## Al3Zr (I4/mmm), Ni on Al's site, the 4c Al site, D023 structure
DFT-PBEsol results
remark: not checked against measurements
formation energy relative to the most stable Ni site in the extreme Al-rich limit, where a native defect has zero formation energy: 0.78 eV
formation energy relative to the most stable Ni site in the extreme Zr-rich limit, where a native defect has zero formation energy: 0.00 eV
formation energy relative to the most stable Ni site, at the midpoint of the chemical potential range: 0.00 eV